Calculated properties

Calculations on CoPt2PdSi4 (Pm) with r2SCAN yield a mean bond length between the Co site and its 10 nearest neighbours of 2.552 Å.

With r2SCAN, we obtain for CoRu<sub>5</sub>Sn<sub>6</sub> (C2/m, no. 12) a mean bond length between the Co site and its 10 nearest neighbours of 2.742 Å.